DFT results

| Compound | Case | Theory | Remark | Result |
|---|---|---|---|---|
| a single V adatom on W(110) | - | r2SCAN+rVV10 | functionals disagree on its spin | nearest-neighbor W distance at the saddle point of the minimum-barrier hop 2.47 Å; vertical distance above the clean surface's outermost atom at the saddle of the minimum-barrier hop 1.99 Å; q_Bader(TS), lowest-barrier hop 0.49 e; abs(m_s) of the adatom from Hirshfeld partitioning, saddle point of the lowest-barrier hop 2.47 μB |
| amorphous In-Ga-Zn oxide (In:Ga:Zn = 5:1:3) | O atom (of a hydroxyl; neighbours Zn at 2.02 Å (which has 4 O), Zn at 2.03 Å (4 O), Zn at 2.08 Å (4 O); H at 0.997 Å; 1.0 Å from the defect) at interstitial H (charge +1; as a hydroxyl; nearest metals Zn at 2.3 Å, Zn at 2.4 Å, Zn at 2.6 Å, In at 2.8 Å and Zn at 3.0 Å) | HSE06 ΔSCF on r2SCAN geometries | a learned potential made the glass; without the cell's charged background, about 0.2 eV higher per unit of positive charge | core-electron binding energy shift ΔCEBE of O 1s from the O mean in the defect-free film 1.66 eV |